First-principles data

amorphous InGaZnO4 of low density (5.24 g/cm³), O atom (bonded to 3 In; 3.99 Å from the defect) at interstitial H (charge +1; as a hydroxyl; nearest metals In at 2.8 Å, Zn at 2.9 Å, In at 3.0 Å, Zn at 3.0 Å and In at 3.1 Å) by DFT (r2SCAN) (remark: such values missed their lab check; a learned potential made the glass; includes a lasting rearrangement of the glass) -> quadrupole coupling C_Q of ¹⁷O 4.19 MHz, field-gradient asymmetry η 0.47